According to r2SCAN, a Ge vacancy near the interface of SiO2 on Si0.5Ge0.5(001) strained to Si (9.0 Å into the Si0.5Ge0.5 from interface 2, at a site bonded to 2 Ge + 2 Si) (remark: one site in one model; one charge is only metastable; a nearby site is lower; a lower state of another sort isn't counted; not converged with the cell's size; the same calculation in HSE06 missed its lab check) has a transition level above valence band of Si0.5Ge0.5 (0/-1) of -0.02 eV.